Ag2MgGeS4 (I-4) | DD-RSH-CAM with spin-orbit coupling | calculated energy gap 3.1 eV
AgHg2GaSe4 (#121) | HSE06+D3 | calculated energy gap 0.7 eV
La3GdO6 (#206) | HSE06 hybrid DFT | calculated energy gap 4.5 eV
Cu4ZrS4 (#121) | HSE06 hybrid DFT | calculated energy gap 1.6 eV
Er3CuGeS7 (#173) | r2SCAN+rVV10 (remark: 4f levels left out) | calculated energy gap 2.0 eV
TiMoB (#63) | r2SCAN+rVV10 | calculated energy gap 0.0 eV
Ca8NbMo15O32 (#12) | r2SCAN+U | calculated energy gap 0.8 eV
ZnBeSi2N4 (#7) | HSE06 hybrid DFT | calculated energy gap 6.0 eV
LuBiO4 (#90) | r2SCANh | calculated energy gap 2.0 eV
K2GeBr4Cl2 (#139) | HSE06 hybrid DFT | calculated energy gap 1.8 eV
V2Ru3In (#123) | r2SCAN meta-GGA | calculated energy gap 0.0 eV
Ca23CrSn4O32 (#10) | r2SCANh | calculated energy gap 1.9 eV